First-principles data

gaseous Ti(NMe2)(OH)2⁻, singlet, anion of: (dimethylamido)dihydroxotitanium | ωB97X-D3(BJ) (remark: a ground state's spin is unsure) | zero-point vibrational energy: 2.843 eV